* monoclinic Mg₂Ge₂As₃P in C2: r2SCAN hole polaron mass 0.34 m_e
* zircon-type yttrium phosphate, point defect Yᵢ: r2SCAN with HSE06 band edges transition level below conduction band (-1/-3) 1.77 eV